Simulation summary

At the PBEsol level, BaCdSn [No. 186] shows a density of states within about 0.2 eV of the Fermi energy of 0.071 states/eV per atom, a Voigt–Reuss–Hill shear modulus of 23.54 GPa, a modulus of elasticity (Hill average) of 57.85 GPa, an elastic stiffness constant C<sub>11</sub> of 81.30 GPa, an elastic stiffness constant C<sub>12</sub> of 29.51 GPa and an elastic stiffness constant C<sub>13</sub> of 26.78 GPa.
According to r2SCAN+rVV10, Co<sub>3</sub>PtN [No. 221] (+2% biaxial strain in the (001) plane) has a density of states within about 0.2 eV of the Fermi energy of 0.753 states/eV per atom, a spin polarization around the Fermi energy of -78.87 % and a highest spin magnetic moment among all atomic sites of 1.826 Bohr magnetons.
According to LDA (VWN), AgCuSn [No. 139] has a density of states within about 0.2 eV of the Fermi energy of 0.324 states/eV per atom.
According to LDA (VWN), Ti2SSeTe2 [P3m1] (-3.6% biaxial strain in the (0001) plane) has a density of states within about 0.2 eV of the Fermi energy of 0.485 states/eV per atom.